Simulation summary

compound; symmetry; system; method; remark; result
Ga2AlB5N8; Pm; -; B3PW91; -; "calculated maximum gap around the Fermi energy 5.574 eV; calculated E_LUMO − E_HOMO 5.574 eV"
InAl7PAs7; Cm; neutral As monovacancy (site 4 of 5), 32-atom simulation cell; TASK; doubtful; cell spin magnetic moment 0.999 μ_B
Sb4STe5; -; P substituting for Te (site 3 of 3) in a sheet, 1 in 10; PBEsol; -; vacuum work function 4.95 eV
W4Ni3(010) surface; Cm; 4.0 Å thick film; HSE06; doubtful: it includes the strain energy of another functional's geometry; surface energy 2.73 J/m²
Ir2Al3; P-3m1; neutral Al interstitial, 45-atom simulation cell; LDA; -; DOS near EF (about ±0.4 eV) 0.468 states/eV per atom
TaTi5O12; C2/m; neutral Ti monovacancy (site 1 of 3), 36-atom simulation cell; PBEsol; -; DOS near EF (about ±0.4 eV) 0.400 states/eV per atom
BeZn2Te3; Imm2; (100) surface, 8.4 Å film; HSE12; -; calculated direct gap Eg,dir 3.160 eV
Y5Pd4In(101) surface; P4/mmm; 13.7 Å thick film; rev-vdW-DF2; -; vacuum work function 3.88 eV
Cu2CdGeSe2Te2; P1; -; HSE06; -; "unit cell dimension a 5.989 angstrom; length of lattice vector b 6.003 angstrom; c-axis lattice parameter 7.130 angstrom; mass density 5.785 g/cc; ⟨dNN⟩ 2.495 angstrom; average bond length from Ge to its 4 closest atoms 2.504 angstrom"
MoSi2-type Ti2Pd; I4/mmm; Y replacing Ti, 1 out of 18; r2SCAN; -; "unit cell dimension a 3.130 angstrom; c-axis lattice parameter 10.02 angstrom; mean distance between the dopant and its 14 nearest neighbours 3.031 angstrom; per-atom volume change ΔV/V0 2.691 %"
CsK2At3(10-10) surface; P-3m1; 9.0 Å thick film; LDA; -; calculated band gap 2.16 eV
MnAl; Pm-3m; Mg replacing Al, 1 out of 16; PBEsol; -; "DOS near EF (about ±0.4 eV) 0.963 states/eV per atom; spin polarization P close to the Fermi level -73.67 %; cell spin magnetic moment 30.79 μ_B; largest on-site spin moment 1.997 μ_B"